| compound | case | functional | remark | distance from Mg to its nearest atom [Å] |
|---|---|---|---|---|
| Mg interstitial in a-SiOCN with 11% H | charge +1 e, most stable site in each amorphous cell, cell-averaged | DFT-r2SCAN | this method missed its lab check; the glass is a bond-switching model; charge or spin leaves the guest in some cells | 2.09 |